Computed values

O atom adsorbed on Mo(321) at an I precoverage of 5.4 nm⁻², slab cell with a surface area of 1.11 nm² / rev-vdW-DF2 (remark: this method missed its lab check on clean surfaces) / E_f (vs. H2O(g), H2(g)): -1.27 eV / change in E_ads with respect to the pristine surface (positive = less strongly bound): 0.55 eV
an O vacancy near the interface of amorphous ZrO2 on amorphous SiO2, 5.7 Å into the amorphous ZrO2 from interface 2, at a site bonded to 3 Zr, Fermi level at the VBM of amorphous ZrO2, against O2 molecules / HSE06 (remark: one site in one model; not checked against measurements) / ΔEf, charge state +1: 2.75 eV / ΔEf, charge state 0: 6.27 eV / ΔEf, charge state -1: 10.93 eV / ΔEf, charge state -2: 15.70 eV
Ti(N(CH3)2)3 adsorbed on Si/Ti-terminated Ti5Si3(0001) / rev-vdW-DF2 (remark: this method missed its lab check; the program warned about an electronic state) / reaction energy to form it from solid titanium and gaseous CH4, NH3 and H2: 1.08 eV
CH2CH2OH on Ir(111) in the presence of preadsorbed Cp (1.9 × 10¹⁴ cm⁻²), slab cell with a surface area of 1.61 nm² / RPBE//rev-vdW-DF2 (remark: the same calculation in rev-vdW-DF2 missed its lab check on clean surfaces; the layer has a lower arrangement that the search missed) / ΔE_form with CH4, H2O and H2 gases as the energy reference: 2.81 eV
adsorbed SiH3SiH2 on Me-amd-precovered (3.2 nm⁻²) Co/Si-terminated CoSi(100), 1.56 nm² cell, Me-amd: N,N'-dimethylacetamidinate / RPBE//rev-vdW-DF2 (remark: the same calculation in rev-vdW-DF2 missed its lab check on clean surfaces; the layer has a lower arrangement that the search missed) / E_f (vs. SiH4(g), H2(g)): 0.81 eV
adsorbed Al(CH3)I on the Al/Cu-terminated (001) facet of the η2 phase of CuAl (lattice parameters a > c > b) / RPBE//rev-vdW-DF2 (remark: the same calculation in rev-vdW-DF2 missed its lab check) / reaction energy to form it from solid aluminum and gaseous CH4, HI and H2: -0.90 eV
O on N's site near the interface of SiO2 on Si3N4, 0.5 Å into the amorphous Si3N4 from interface 2, at a site bonded to 3 Si, Fermi level at the VBM of amorphous Si3N4, against O2 molecules and N2 molecules / HSE06 (remark: one site in one model; not checked against measurements) / ΔEf, charge state +1: -3.80 eV / ΔEf, charge state 0: -1.61 eV / ΔEf, charge state -1: 1.04 eV
Hf(HF)(NH)F3* on Hf/N-terminated HfN(100) / rev-vdW-DF2 (remark: this method missed its lab check) / reaction energy to form it from solid hafnium and gaseous HF, NH3 and H2: -9.59 eV